First-principles data

At the r²SCAN level, NiCuCaTe3 (space group P3, No. 143) shows an E_f of -0.7 eV atom⁻¹.
According to r²SCAN, FeCoCu2Be3 (space group I4mm) (remark: the magnetic order is undecided) has a net magnetic moment μ of 0.0 μB/atom.
At the r²SCAN level, CuRu (space group C2/m, No. 12) shows a crystallographic density Dx of 10.93 g/cm³, an E_hull (compound itself excluded from the hull) of 30 meV per atom, a cohesive energy Ec of 5.07 eV atom⁻¹ and an electronic density of states at the Fermi level N(EF) of 0.56 per eV per atom.
At the r²SCAN level, the (21-1) surface of Zr2(CN2)N2 (space group P21/c) shows a surface energy of 0.9 J/m2.
At the r²SCAN level, FeRbO2 (space group P-62c, No. 190) shows a net magnetic moment μ of 0.0 μB/atom.
According to r2SCAN+U, Li3MnO4 (space group Pnma) has a maximum magnetic moment on an individual atom of 1.56 μB, a μ0M of 0.00 T and an energy advantage of parallel spin alignment over the best alternative arrangement of -1 meV per magnetic atom.
At the r2SCAN+rVV10 level, AlSmSF4 (space group Pm, No. 6) (remark: 4f moments left out) shows a net magnetic moment μ of 0.0 μB/atom.
According to r²SCAN, MnNb3C (space group Cmcm, No. 63) has a crystallographic density Dx of 7.81 g/cm³, an E_hull (compound itself excluded from the hull) of 80 meV per atom, a cohesive energy Ec of 6.31 eV atom⁻¹ and an electronic density of states at the Fermi level N(EF) of 0.54 per eV per atom.
At the HSE level, Fe3Sr2PoO6 (space group Fmm2, No. 42) shows a theoretical minimum direct band gap of 2.29 eV and a theoretical Eg^SOC of 1.73 eV.
According to r²SCAN, BaV3Rh5 (space group P-1) has a net magnetic moment μ of 0.0 μB/atom.
According to r²SCAN, Ag3ZrSi (space group Cmcm, No. 63) has an atomic volume of 18 Å3/atom.
At the r²SCAN level, GaBiO3 (space group Pnma, No. 62) shows a G of 79 GPa and a Young's modulus E of 207 GPa.